Relaxed structures from a DFT study of the gas-phase protolysis MoO2I2 + H2O2 → MoO2(OOH)I + HI

They can include metastable forms and fragments. Learned potentials proposed many of the starting structures.

A free molecule (1 H, 1 I, 1 Mo and 4 O atoms, singlet), relaxed in ωB97X-D3(BJ):
7
pbc="F F F"
Mo 0.453 0.551 -0.066
I -1.475 2.265 -0.304
O 1.766 1.199 -0.853
O 0.866 0.372 1.537
O 0.191 -1.18 -0.849
O -1.019 -1.277 -0.073
H -0.782 -1.931 0.609

The reactants' complex (2 H, 2 I, 1 Mo and 4 O atoms, singlet), relaxed in ωB97X-D3(BJ):
9
pbc="F F F"
Mo 0.773 -0.758 -0.547
I 0.313 0.775 -2.608
I -0.928 -2.57 0.144
O 2.025 -1.668 -1.131
O 1.408 0.047 0.773
O -1.176 0.708 0.213
H -1.153 1.578 -0.22
O -1.104 1.027 1.598
H -0.157 0.861 1.778
